Relaxed structures from a DFT study of the recoil ejection of Br from the surface of hydroxylated α-Al2O3(0001), with 15.3 bridging OH per nm², then modified (OH replaced by Br: 0.7 per nm²)

They can include metastable forms, forms that only their symmetry keeps from distorting, and reference structures, such as a clean host or a free molecule. Many lattices were held, and may come from another functional. Learned potentials proposed many of the starting structures, and made any amorphous part.

A slab (49 Al, 1 Br, 20 H and 83 O atoms), relaxed in r2SCAN with the first 35 atoms held:
153
Lattice="12.5758 0 0 -6.2879 10.891 0 0 0 22.2" pbc="T T F"
Al 0.001 0 2
Al 8.085 1.556 2
Al 3.594 3.112 2
Al -0.897 4.668 2
Al 7.187 6.224 2
Al 2.696 7.78 2
Al -1.796 9.335 2
O 11.002 0.59 2.137
O 1.299 1.069 2.137
O 3.871 1.453 2.137
O 6.511 2.146 2.137
O 9.383 2.625 2.137
O -0.621 3.009 2.137
O 2.019 3.702 2.137
O 4.892 4.181 2.137
O 7.464 4.565 2.137
O -2.472 5.258 2.137
O 0.401 5.737 2.137
O 2.972 6.121 2.137
O 5.612 6.814 2.137
O -4.091 7.293 2.137
O -1.519 7.677 2.137
O 1.121 8.369 2.137
O 3.994 8.848 2.137
O 6.565 9.233 2.137
O -3.37 9.925 2.137
O -0.498 10.404 2.137
O 2.074 10.789 2.137
Al 5.391 1.038 3.002
Al 0.899 2.594 3.002
Al 8.984 4.149 3.002
Al 4.492 5.705 3.002
Al 0.001 7.261 3.002
Al -4.491 8.817 3.002
Al 3.594 10.373 3.002
Al 2.695 0.515 3.281
Al 10.777 2.074 3.281
Al 6.293 3.63 3.279
Al 1.797 5.187 3.274
Al -2.697 6.743 3.276
Al 5.39 8.298 3.28
Al 0.901 9.857 3.278
O 4.278 0.067 4.281
O 6.791 0.559 4.281
O 9.597 0.93 4.279
O -0.214 1.622 4.281
O 2.297 2.123 4.289
O 5.113 2.493 4.285
O 7.867 3.175 4.281
O 10.378 3.669 4.272
O 0.621 4.046 4.291
O 3.381 4.722 4.279
O 5.885 5.219 4.286
O 8.695 5.6 4.275
O -1.123 6.292 4.267
O 1.399 6.781 4.272
O 4.205 7.151 4.275
O 6.969 7.845 4.279
O -3.094 8.341 4.273
O -0.286 8.715 4.277
O 2.476 9.398 4.276
O 4.991 9.893 4.278
O -4.777 10.269 4.278
Al 3.608 3.106 5.14
Al -0.921 4.668 5.149
Al 8.09 1.556 5.17
Al 7.19 6.223 5.158
Al 2.696 7.782 5.15
Al -1.804 9.337 5.157
Al 6.286 10.889 5.159
Al 5.412 1.025 5.619
Al 0.89 2.586 5.615
Al 8.97 4.146 5.62
Al 4.507 5.7 5.611
Al -0.02 7.288 5.588
Al -4.496 8.816 5.612
Al 3.593 10.37 5.615
O 0.159 5.651 6.42
O 2.97 6.292 6.442
O 8.367 0.1 6.471
O 11.187 0.48 6.473
O 1.124 0.961 6.462
O 3.871 1.659 6.451
O 6.702 2.027 6.48
O 9.198 2.515 6.463
O -0.622 3.243 6.456
O 2.242 3.617 6.513
O 4.683 4.084 6.531
O 7.457 4.792 6.468
O -2.297 5.143 6.468
O 5.805 6.707 6.455
O 8.307 7.187 6.459
O -1.525 7.902 6.457
O 1.315 8.218 6.471
O 3.803 8.728 6.46
O 6.559 9.464 6.47
O -3.183 9.808 6.467
O -0.667 10.285 6.473
Al 1.68 5.214 7.227
Al 2.697 0.484 7.406
Al 10.781 2.094 7.406
Al 6.324 3.634 7.435
Al -2.69 6.743 7.396
Al 5.392 8.299 7.395
Al 0.932 9.822 7.408
Al -0.015 0.03 7.73
Al 3.625 3.033 7.697
Al -0.936 4.682 7.749
Al 7.184 6.264 7.729
Al 2.715 7.721 7.731
Al -1.793 9.347 7.729
Al 8.095 1.553 7.754
O 0.663 4.211 8.492
O 6.98 0.405 8.622
O 9.64 1.205 8.628
O -0.397 1.562 8.602
O 2.447 1.994 8.565
H 0.349 2.188 8.627
O 5.143 2.645 8.568
O 7.679 3.092 8.621
O -2.053 3.573 8.603
O 6.028 5.156 8.582
O 8.715 5.786 8.565
O -1.308 6.217 8.618
O 1.681 6.505 8.571
O 4.262 7.391 8.584
O 6.783 7.805 8.598
O -2.933 8.23 8.603
H 7.539 8.419 8.633
O -0.256 8.841 8.568
O 2.264 9.219 8.642
O 5.074 9.835 8.615
O -4.775 10.432 8.576
O -2.209 10.863 8.623
H 4.823 0.599 8.681
H 8.441 3.695 8.686
H -0.58 6.863 8.661
H 4.548 6.494 8.821
H 3.108 9.681 8.75
H 10.07 0.376 8.873
H 0.926 4.372 9.407
H 2.047 6.19 9.417
H 7.326 0.181 9.494
H 2.674 1.867 9.493
H 5.214 2.882 9.499
H -1.84 3.205 9.467
H 6.163 4.962 9.515
H 8.891 5.951 9.493
H -2.607 7.959 9.468
H -0.066 9.054 9.485
H 5.347 9.444 9.455
H -4.594 10.628 9.498
Br 3.305 4.465 10.264
